HSE run on β-Si3N4 (space group P63/m), O on N's site, in its lowest form at each charge (remark: a doubtful state; not checked against measurements) finished: transition level ε(+1/-1) measured from the VBM = 3.95 eV, dε(+1/-1)/dP, referenced to the VBM = 9 meV/GPa, pressure derivative of the (+1/-1) level depth below the conduction-band minimum = 5 meV/GPa
harmonic transition-state theory on r²SCAN+rVV10//rev-vdW-DF2 run on decomposition of surface-bound CH3O to surface-bound CH3 and oxygen adatom on Rh(211) (remark: the same calculation in rev-vdW-DF2 missed its lab check on barriers; the slab's lower magnetic state isn't used) finished: base-10 logarithm of the forward reaction rate constant in s⁻¹ at 200 °C = -2.8, base-10 logarithm of the forward reaction rate constant in s⁻¹ at 300 °C = 0.0, base-10 logarithm of the forward reaction rate constant in s⁻¹ at 400 °C = 2.0, log10 of the reverse rate constant in s⁻¹ at 300 °C, per site at unit coverages = -3.8
rev-vdW-DF2 run on Mo(110) with adsorbed Mo(CO)(NO) finished: net Bader charge of the adsorbate = -1.92 e, ΔΦ (after minus before adsorption) at one adsorbate per 1.12 nm² = -0.06 eV, highest unscaled harmonic adsorbate frequency ω_max = 1219 cm-1
r²SCAN run on quartz (O2Si) (space group P3_221), C(Si)–Li(i) complex, charge -1, atom: Li with 3 O at 1.74 to 2.32 Å, part of the defect finished: net Bader charge on Li in the ground state = 0.86 e
r²SCAN run on O vacancy near the amorphous SiO2/amorphous InGaZnO4 interface (model 2), 5.4 Å into the amorphous SiO2 from interface 1, total charge 0, reaction: Si-Si + H2 → Si-H + H-Si (remark: one path at one site in one model; may include a change elsewhere in the stack; not checked against measurements) finished: energy of the reaction-path starting point relative to the neutral site and H2 at infinite separation = 0.30 eV, ETS − E(site⁰) − E(H2, gas) = 2.41 eV, energy of the reaction-path end point relative to the neutral site and H2 at infinite separation = -0.16 eV
GGA-PBEsol run on Sr3Ti2O7 in the Ruddlesden-Popper structure with 1 substitutional Ba on the Sr sublattice per 2-formula-unit cell, stress-free, space group Cmmm, the ideal Ruddlesden-Popper cell's axes a ≤ b, single domain at 0 K and fixed strain (remark: the same calculation in r2SCAN+rVV10 missed its lab check) finished: smallest eigenvalue of the static dielectric tensor = 30.2, intermediate principal static dielectric constant = 248, largest principal static dielectric constant = 262
PBEsol on rescaled r²SCAN geometries (VASP) run on GaP (space group F-43m), O on P's site at the intrinsic stacking fault on (111), charge +1, relative to its site in the bulk on the polar fault's lower-energy side (remark: not checked against measurements; uncertain by about 0.005 eV from the potential step across the fault) finished: E_site (hexagonal stacking, 0.4 Å from the fault midplane toward the anion face) = -0.006 eV, site energy at 2.8 Å from the fault center toward the cation face (hexagonal stacking) = -0.017 eV
r²SCAN+rVV10 run on Si(110) slab with H atoms on the remaining surface sites, band of the Si-H stretch of SiH bonded to three Si (2 modes per cell) at the reacting site before the step Cl* + H* → HCl(g) (at two bonded surface atoms (Si-Cl and Ge-H)), 1.3 nm² surface cell finished: intensity-weighted centroid of the harmonic frequencies = 2178 cm-1, band position with Morse anharmonic correction = 2099 cm-1, ν̃_harm with H replaced by ²H = 1566 cm-1
r²SCAN run on amorphous Ga-Zn oxide (Ga:Zn = 2:1), Ga atom (neighbours O at 1.82, 1.86 and 1.86 Å; H at 1.68 Å; nearest metal Zn at 2.91 Å; 1.68 Å from the defect) at an O vacancy holding one H (charge -1; as H on metal; the missing O was bonded to 3 Ga; nearest metals Ga at 1.9 Å, Ga at 1.9 Å, Ga at 2.3 Å, Zn at 3.2 Å and Ga at 3.3 Å) (remark: not checked against measurements; a learned potential made the glass; metals trap two of the electrons, and in HSE06 such forms are almost never as stable as charge +1; without the cell's charged background, about 0.2 eV higher per unit of positive charge; with the core hole its sign may differ) finished: ΔEB(Ga 1s, initial state) with respect to the pristine-film Ga average = 0.13 eV, initial-state contribution to the Ga 1s binding energy shift, referenced to the same atom with no defect present = 0.33 eV
HSE06-D3//r²SCAN+rVV10 run on InMe3 adsorbed on chlorinated rutile TiO2(110), with 2.6 terminal Cl and 2.6 bridging Cl per nm², adsorbed without dissociation, 0.87/nm² (remark: not checked against measurements; partly dissociated, with a bond stretched by over 18%; depends on the slab's thickness; at best metastable, as a reacted form is lower in r2SCAN+rVV10) finished: adsorbate binding energy Eb (more negative = stronger binding) = -1.49 eV
rev-vdW-DF2 run on Se vacancy filled by CO in a freestanding 2H-MoSe2 monolayer (remark: a lower bound, as the guest's own compounds aren't counted; not checked against measurements) finished: formation energy of the defect in its neutral state, Mo-rich, with C from graphite and O from O2 gas = -0.19 eV, formation energy of the defect in its neutral state, Se-rich, with C from graphite and O from O2 gas = 0.74 eV
LAK on r²SCAN+rVV10 geometries run on 2H-WSe2 (P63/mmc) with Ta on 2% of the W sites (3.2×10²⁰ cm⁻³), bulk layered crystal, periodic array of neutral dopants, at the undoped r2SCAN+rVV10 lattice, no spin-orbit coupling (remark: not checked against measurements) finished: number of valence-band holes per acceptor = 1
HSE run on tungstenite (S2W) (space group P6_3/mmc), point defect Mg(W), atoms exchanged with reservoirs of the pure elements (remark: a hybrid suits this metal reservoir poorly; not checked against measurements) finished: formation energy (EF = Eg/2) = 3.02 eV, defect charge state q (EF at midgap) = -1 e, charge-state 0 formation energy (EF at the VB maximum) = 3.56 eV, charge-state -1 formation energy (EF at the VB maximum) = 3.82 eV, charge-state -2 formation energy (EF at the VB maximum) = 4.77 eV
LAK + Boltzmann transport with a constant mean free path run on RbTe2O6 (space group Fd-3m), r2SCAN structure (remark: not checked against measurements; its Fermi surface is small, so slight doping could change this greatly) finished: transverse Lorentz-force magnetoresistance Δρ/ρ (mean over three axes, B × MFP = 100 T nm) = 9.3 %, transverse Lorentz-force magnetoresistance Δρ/ρ (mean over three axes, B × MFP = 1000 T nm) = 310 %, longitudinal orbital MR (three-axis average, field × mean free path = 100 T nm) = 1.1 %, longitudinal orbital MR (three-axis average, field × mean free path = 1000 T nm) = 10 %
CCSD(T)//ωB97X-D3(BJ) run on gaseous Fe(CO), name: carbonyliron (remark: not checked against measurements; a ground state's spin is unsure; the neutral has a lower form) finished: vertical ionization potential = 6.65 eV, EA (vertical) = 1.05 eV, adiabatic electron affinity = 1.20 eV
r²SCAN+rVV10 run on Pbcn Hf0.5Zr0.5O2 (010) slab in vacuum (8 cation layers), pristine surface, alternating planes of hafnium and zirconium, indexed using lattice parameters 4.9, 5.7 and 5.2 Å (remark: not checked against measurements) finished: mean M–(μ_2-O) bond distance on the face with the higher vacuum energy level = 2.02 Å, average Bader charge of 2-fold cation-coordinated oxygen at the higher-vacuum-level surface = -1.28 e, mean M–(μ_3-O) bond distance on the face with the higher vacuum energy level = 2.09 Å, average Bader charge of 3-fold cation-coordinated oxygen at the higher-vacuum-level surface = -1.32 e
scalar-relativistic r²SCAN run on isolated neutral He–He atom pair, lowest electronic state identified finished: highest occupied one-electron energy level at an internuclear separation of 2 Å = -15.98 eV, highest occupied one-electron energy level at an internuclear separation of 2.2 Å = -16.19 eV
PBEsol on r²SCAN+rVV10 geometries run on (111) SrTiO3/CaZrO3 perovskite SL, 2 and 2 cation planes in turn, stress-free, space group R3, pseudocubic axes a ≤ b ≤ c (remark: not checked against measurements) finished: mean Ti Born charge Z* parallel to a = 6.03 e, average Z*bb(Ti) = 6.03 e, mean cc component of the Born effective charge tensor of Ti = 6.04 e, mean Zr Born charge Z* parallel to a = 6.07 e, average Z*bb(Zr) = 6.07 e, mean cc component of the Born effective charge tensor of Zr = 6.08 e
ωB97X-D3(BJ) run on pre-reaction complex for the gas-phase abstraction reaction Nb(CH3O)5 + H → Nb(CH3O)4(HCHO) + H2, spin doublet finished: C–H distance (bond broken in the reaction) = 1.10 Å, MBO(C–H) for the bond broken during the reaction = 0.96, H–H distance (bond formed in the reaction) = 3.13 Å, H–H Mayer bond order (bond formed in the reaction) = 0.00
RPBE//r²SCAN+rVV10 run on In2O3(111) (bixbyite, Ia-3, fluorinated surface, 3.4 F/nm²), reaction In* + 3 F* + 3 Si(CH3)3(OCH3)(g) → In vacancy + In(OCH3)3(g) + 3 SiF(CH3)3(g) at a top In atom (originally bonded to 3 O and 3 F), 1.78 nm² supercell (remark: r2SCAN+rVV10 missed its lab check on which materials etch) finished: ΔE_overall per atom removed = 3.19 eV
r²SCAN with HSE06 band edges + a polaron self-interaction correction run on monoclinic HfO2 (space group P2_1/c), point defect Y(Hf), under the most favourable growth conditions for the dopant, Δμ_Y = -8.29 eV and Δμ_Hf = -9.21 eV relative to the elemental phases (remark: not checked against measurements) finished: charge-state 0 formation energy (EF at the VB maximum) = 2.01 eV
r²SCAN+rVV10 run on wurtzite GaN with 4.17% Y on the cation sublattice, no applied stress, one SQS realization with cell contents Ga46Y2N48 (remark: not checked against measurements) finished: thickness coupling coefficient kt² = 2.3 %
ωB97M-V//ωB97X-D3(BJ) run on Cl-loss channel forming SnH2⁻ in DEA to gaseous SnH2Cl (remark: not checked against measurements) finished: thermochemical reaction threshold ΔE(0 K) = 1.72 eV
PW6B95-D3(BJ) on a saddle from the learned potential OrbMol-v2 run on reaction WF6(g) + SiH3N(CH3)2(g) → W(N(CH3)2)F5(g) + SiH3F(g) (ligand exchange) (remark: not checked against measurements; DFT didn't confirm this saddle) finished: electronic energy change from the separated reactants to the transition structure on the singlet potential energy surface = 9.7 kJ mol⁻¹